We ran r²SCAN on an O atom (bonded to 3 Ga; 3.47 Å from the defect) at interstitial H (charge -1; as a hydroxyl; nearest metals Ga at 2.7 Å, In at 2.7 Å, In at 2.8 Å, In at 2.9 Å and In at 3.1 Å) in amorphous In-Ga-Zn oxide (In:Ga:Zn = 2:2:1) (remark: such values missed their lab check; a learned potential made the glass; metals trap two of the electrons, and in HSE06 such forms are almost never as stable as charge +1) and found that its ¹⁷O quadrupolar coupling constant C_Q is 3.59 MHz and its quadrupolar asymmetry parameter η<sub>Q</sub> is 0.68.
We ran LAK on r2SCAN geometries on an O atom (bonded to 3 In; 3.08 Å from the defect) at an O vacancy holding one H (charge +1; as H on metal; the missing O was bonded to 3 In; nearest metals In at 2.0 Å, In at 2.2 Å, In at 2.5 Å, In at 3.2 Å and In at 3.7 Å) in amorphous In<sub>2</sub>O<sub>3</sub> (remark: such values missed their lab check; a learned potential made the glass) and found that its ¹⁷O quadrupolar coupling constant C_Q is 4.88 MHz.
When an O atom (bonded to 2 Ga and 1 Zn; 3.34 Å from the defect) at an O vacancy (charge 0; the missing O was bonded to 1 In and 2 Zn; nearest metals In at 1.7 Å, Zn at 1.7 Å, Zn at 2.9 Å, Ga at 3.1 Å and Ga at 3.3 Å) in low-density amorphous InGaZnO<sub>4</sub> (5.24 g/cm³) is calculated with LAK on r2SCAN geometries (remark: such values missed their lab check; a learned potential made the glass), the ¹⁷O quadrupolar coupling constant C_Q is -3.92 MHz.
We ran LAK on r2SCAN geometries on an O atom (bonded to 1 In and 3 Zn; 3.50 Å from the defect) at an O vacancy holding two H (charge 0; as two H on metals; the missing O was bonded to 1 In, 1 Ga and 2 Zn; nearest metals Zn at 2.0 Å, Zn at 2.0 Å, Ga at 2.5 Å, In at 2.8 Å and Zn at 3.1 Å) in amorphous In-Ga-Zn oxide (In:Ga:Zn = 2:1:2) (remark: such values missed their lab check; a learned potential made the glass; includes a lasting rearrangement of the glass) and found that its ¹⁷O quadrupolar coupling constant C_Q is 1.49 MHz.
When an O atom (neighbours Zn at 1.95 Å (which has 4 O), Zn at 1.97 Å (4 O), Zn at 1.99 Å (2 O), Zn at 2.01 Å (3 O); 2.48 Å from the defect) at an O vacancy holding one H (charge -1; as H on metal; the missing O was bonded to 1 In and 3 Zn; nearest metals Zn at 1.6 Å, Zn at 1.8 Å, In at 2.0 Å, Zn at 2.1 Å and Zn at 3.5 Å) in In-Ga-Zn oxide (amorphous, 1:1:4 metal atomic ratio) is calculated with r²SCAN (remark: such values missed their lab check; a learned potential made the glass; it may ionize in a larger cell; metals trap two of the electrons, and in HSE06 such forms are almost never as stable as charge +1), the ¹⁷O quadrupolar coupling constant C_Q is -2.46 MHz and the quadrupolar asymmetry parameter η<sub>Q</sub> is 0.57.
We ran r²SCAN on an O atom (bonded to 2 In and 3 Zn; 3.07 Å from the defect) at interstitial H (charge +1; as a hydroxyl; nearest metals Zn at 2.5 Å, In at 2.5 Å, In at 2.7 Å, In at 2.7 Å and In at 2.8 Å) in amorphous In-Zn oxide (In:Zn = 1:2) (remark: such values missed their lab check; a learned potential made the glass) and found that its ¹⁷O quadrupolar coupling constant C_Q is 2.67 MHz and its quadrupolar asymmetry parameter η<sub>Q</sub> is 0.60.
When an O atom (bonded to 2 In and 1 Ga; 2.88 Å from the defect) at interstitial H (charge -1; as H on metal; nearest metals Zn at 1.7 Å, In at 1.9 Å, Ga at 2.4 Å, Zn at 3.2 Å and In at 3.3 Å) in In-Ga-Zn oxide (amorphous, 3:1:2 metal atomic ratio) is calculated with LAK on r2SCAN geometries (remark: such values missed their lab check; a learned potential made the glass; usually not the lowest form at this charge), the ¹⁷O quadrupolar coupling constant C_Q is 4.00 MHz.
We ran r2SCAN with semicore states on an O atom (bonded to 4 Zn at 1.97 to 2.09 Å) in amorphous Ga-Zn oxide (Ga:Zn = 1:5) (defect-free, quenched sample 1) (remark: such values missed their lab check; a learned potential made the glass) and found that its ¹⁷O quadrupolar coupling constant C_Q is 1.40 MHz.
We ran HSE06 on r2SCAN geometries on an O atom (neighbours Zn at 1.88 Å (which has 4 O), Zn at 1.99 Å (4 O), Zn at 2.03 Å (4 O), Zn at 2.09 Å (4 O); 3.8 Å from the defect) at an O vacancy (charge 0; the missing O was bonded to 2 Ga and 2 Zn; nearest metals Ga at 1.4 Å, Ga at 1.6 Å, Zn at 2.1 Å, Zn at 2.5 Å and Zn at 3.3 Å) in In-Ga-Zn oxide (amorphous, 1:3:6 metal atomic ratio) (remark: such values missed their lab check; a learned potential made the glass) and found that its ¹⁷O quadrupolar coupling constant C_Q is 2.21 MHz and its quadrupolar asymmetry parameter η<sub>Q</sub> is 0.54.
When an O atom (bonded to 3 In and 1 Ga; 3.40 Å from the defect) at interstitial H (charge +1; as a hydroxyl; nearest metals Ga at 2.5 Å, Ga at 2.6 Å, In at 2.7 Å, In at 2.8 Å and In at 2.9 Å) in In-Ga-O in the amorphous phase (In:Ga at. ratio 2:1) is calculated with LAK on r2SCAN geometries (remark: such values missed their lab check; a learned potential made the glass), the ¹⁷O quadrupolar coupling constant C_Q is -2.39 MHz.
We ran r²SCAN on an O atom (bonded to 3 Ga; 3.82 Å from the defect) at an O vacancy (charge +2; the missing O was bonded to 3 Ga; nearest metals Ga at 2.5 Å, Ga at 2.6 Å, Ga at 2.8 Å, Zn at 3.5 Å and Ga at 3.6 Å) in In-Ga-Zn oxide (amorphous, 1:2:1 metal atomic ratio) (remark: such values missed their lab check; a learned potential made the glass; includes a lasting rearrangement of the glass) and found that its ¹⁷O quadrupolar coupling constant C_Q is 5.86 MHz and its quadrupolar asymmetry parameter η<sub>Q</sub> is 0.45.
When an O atom (bonded to 2 In and 2 Zn; 2.86 Å from the defect) at an O vacancy holding two H (charge 0; as two H on metals; the missing O was bonded to 1 In and 3 Zn; nearest metals Zn at 1.8 Å, In at 2.1 Å, Zn at 2.1 Å, Zn at 2.6 Å and Zn at 3.5 Å) in In-Ga-Zn oxide (amorphous, 1:1:2 metal atomic ratio) is calculated with LAK on r2SCAN geometries (remark: such values missed their lab check; a learned potential made the glass), the ¹⁷O quadrupolar coupling constant C_Q is -2.90 MHz.